Calculated properties

We ran SG4 on Sc2InAgSe4 (P2/m) and found that its formation energy is -1.06 eV per atom.

We ran PBEsol+D3(BJ) on ordered SnS$_{1.5}$Te$_{0.5}$ (P3m1) (+1.5% [1-100] uniaxial strain) and found that its density of states within about 0.2 eV of the Fermi level is 0.251 states/eV per atom.